Calculated properties

In3P2Sb (P3m1), neutral P interstitial, 48-atom cell; vdW-DF2 (remark: doubtful: the moment doesn't fit the electron count, so bands are partly filled on this k-mesh); M_tot per cell 0.555 Bohr magnetons; largest on-site spin moment 0.155 Bohr magnetons
ordered Cs₀.₅Rb₀.₅TlI₂ (P2/m, no. 10), neutral Tl vacancy (VTl) (site 2 of 2), calculated in a cell of 32 atoms; LDA; M_tot per cell 0.903 Bohr magnetons; largest on-site spin moment 0.071 Bohr magnetons
double perovskite CoLa₂O₆Pt, Bi on the Co site (BiCo), 1 in every 4 substituted; HISS; M_tot per cell 8 Bohr magnetons; largest on-site spin moment 2.697 Bohr magnetons
ordered Ga₀.₃₇₅Al₀.₆₂₅As (Pm, no. 6), neutral As vacancy (VAs) (site 3 of 8), calculated in a cell of 32 atoms; r2SCAN; M_tot per cell 0.968 Bohr magnetons; largest on-site spin moment 0.114 Bohr magnetons
skutterudite CeP₁₂Ru₄, neutral antisite P on the Ru sublattice (PRu), calculated in a cell of 34 atoms; GAM; M_tot per cell 3 Bohr magnetons; largest on-site spin moment 1.245 Bohr magnetons
elpasolite BiCs₂F₆Na, neutral H interstitial defect (Hᵢ), calculated in a cell of 30 atoms; MS1; M_tot per cell 0.998 Bohr magnetons; largest on-site spin moment 0.404 Bohr magnetons
divanadium pentoxide (Cc, no. 9), neutral H interstitial defect (Hᵢ), calculated in a cell of 28 atoms; r2SCAN+D3(BJ)-ATM; M_tot per cell 0.998 Bohr magnetons; largest on-site spin moment 0.379 Bohr magnetons
actinium platinum iodide (AcPtI), neutral Ac vacancy (VAc) in a sheet, calculated in a cell of 24 atoms; GAM (remark: doubtful: the moment doesn't fit the electron count, so bands are partly filled on this k-mesh); M_tot per cell 0.710 Bohr magnetons; largest on-site spin moment 0.029 Bohr magnetons
magnesium aluminum selenide (MgAl₂Se₄) (I4̄, no. 82), neutral Al vacancy (VAl) (site 1 of 2), calculated in a cell of 35 atoms; LDA; M_tot per cell 1 Bohr magnetons; largest on-site spin moment 0.426 Bohr magnetons
B₃Cd₅ClO₉ (Cm, no. 8), neutral Cd vacancy (VCd) (next to 2 Cl and 4 O), calculated in a cell of 36 atoms; PBEsol; M_tot per cell 2 Bohr magnetons; largest on-site spin moment 0.113 Bohr magnetons
ordered Mg₀.₁₂₅Cd₀.₈₇₅O (P3m1, no. 156), Cu on the Cd site (CuCd) (site 1 of 3), 7.14% Cu substitution; PBEsol; M_tot per cell 1.062 Bohr magnetons; largest on-site spin moment 0.600 Bohr magnetons
magnesium nickel oxide (MgNi₂O₅) (C222₁, no. 20), neutral O vacancy (VO) (next to 2 Mg and 2 Ni), calculated in a cell of 32 atoms; r2SCAN; M_tot per cell 0.001 Bohr magnetons; largest on-site spin moment 1.623 Bohr magnetons
hexagonal delafossite CuO₂Sc, Pt on the Cu site (PtCu), 1 in every 8 substituted; vdW-DF2 (remark: doubtful: the moment doesn't fit the electron count, so bands are partly filled on this k-mesh); M_tot per cell 0.876 Bohr magnetons; largest on-site spin moment 0.354 Bohr magnetons
intermetallic Mg₃Y₂Cu (R3̄m, no. 166), Fe on the Cu site (FeCu), 1 in every 4 substituted; PBEsol (remark: doubtful); M_tot per cell 2.174 Bohr magnetons
intermetallic Cr₂MnPd₉ (P4/mmm, no. 123), Zn on the Pd site (ZnPd) (site 3 of 4), 1 in every 36 substituted; EV93 (remark: doubtful); M_tot per cell 41.71 Bohr magnetons
2H delafossite CuO₂Y, Ni on the Cu site (NiCu), 1 in every 8 substituted; PBEsol; M_tot per cell 1.002 Bohr magnetons; largest on-site spin moment 0.870 Bohr magnetons
cubic zinc dioxide, As on the O site (AsO), 1 in every 32 substituted; PBEsol; M_tot per cell 1 Bohr magnetons; largest on-site spin moment 0.103 Bohr magnetons
ordered Ba₀.₅Sr₀.₅Te (R3m, no. 160), As on the Te site (AsTe) (site 2 of 2), 1 in every 14 substituted; r2SCAN; M_tot per cell 1 Bohr magnetons
Ag₃BrSe₃Te (R3m, no. 160), P on the Se site (PSe), 1 in every 12 substituted; r2SCAN; M_tot per cell 1 Bohr magnetons; largest on-site spin moment 0.312 Bohr magnetons
scheelite-type calcium molybdenum oxide, Fe on the Ca site (FeCa), 1 in every 4 substituted; r2SCAN+rVV10; M_tot per cell 4 Bohr magnetons; largest on-site spin moment 3.666 Bohr magnetons
rock-salt magnesium monoxide, Ga on the Mg site (GaMg), 12.5% Ga substitution; vdW-DF-cx (remark: doubtful); M_tot per cell 0.160 Bohr magnetons; largest on-site spin moment 0.057 Bohr magnetons
intermetallic Ru₄NiAl₅ (P4/mmm, no. 123), Fe on the Ni site (FeNi), 1 in every 4 substituted; PBEsol (remark: doubtful); M_tot per cell 0.951 Bohr magnetons
sodium iron selenide (Na₂FeSe₂) (Ibam, no. 72), neutral Fe self-interstitial (Feᵢ), calculated in a cell of 30 atoms; LAK (remark: not the ground state); M_tot per cell 26 Bohr magnetons; largest on-site spin moment 3.401 Bohr magnetons
tetragonal germanium(IV) oxide, Au on the Ge site (AuGe), 1 in every 8 substituted; r2SCAN+rVV10 (remark: doubtful); M_tot per cell 0.500 Bohr magnetons; largest on-site spin moment 0.220 Bohr magnetons